hybrid DFT (HSE06) run on rutile GeO2, W_Ge, defect charge +1, spin magnetic moment 1 μB finished: on-site force constant of W (softest direction) = 34.0 eV/Å², on-site force constant of W (intermediate direction) = 35.5 eV/Å², on-site force constant of W (stiffest direction) = 56.0 eV/Å²